PBE+D3(BJ) run on VS2 (P-3m1) finished: lattice constant a = 3.138 Å, lattice constant c = 5.611 Å, density = 3.992 g/cm³, mean distance to the nearest neighbour = 2.332 Å, shortest distance from V to its first shell of neighbours = 2.332 Å, longest distance from V to its first shell of neighbours = 2.332 Å [observed: a = 3.221, c = 5.755 Å (octahedral coordination)]
DFT-PBEsol run on PbHg3SeTe3 (P4/mmm, tetragonal), pressure: 1.5 GPa finished: lattice constant a = 6.035 Å, lattice constant c = 5.906 Å, density = 9.811 g/cm³, mean distance to the nearest neighbour = 2.953 Å, shortest distance from Se to its first shell of neighbours = 2.953 Å, longest distance from Se to its first shell of neighbours = 3.017 Å